Simulation summary

TaVNi6 (space group Pmm2) (1 + 1 superlattice) was studied in PET-OMat-S (machine-learned potential), where its G_VRH equals 87.59 GPa, its Young's modulus E in the Hill approximation equals 231.3 GPa, its maximum phonon frequency at Γ (simulation cell) equals 269.4 1/cm, its Hill-averaged Poisson ratio equals 0.321, its polycrystalline P-wave velocity equals 5.667 km/s and its speed of sound (shear waves, polycrystal) equals 2.912 km/s.